Calculated properties

| Crystal | Symmetry | Functional | Colour parameter L* | CIELAB a* | CIE 1976 b* coordinate | Chroma C* |
|---|---|---|---|---|---|---|
| V3Mo2Ru | Cmmm, No. 65 | r²SCAN | 82 | 0.00 | 2 | 2 |
| Pd5SnBi | P4/mmm, No. 123 | r²SCAN | 82 | 0.00 | 6 | 6 |
| CaLa2Rh4Sn3 | P-4m2, No. 115 | r²SCAN | 77 | -2 | 1 | 2 |
| Ta2V2Mo3 | C2/m | r²SCAN | 81 | 0.00 | 0.00 | 0.00 |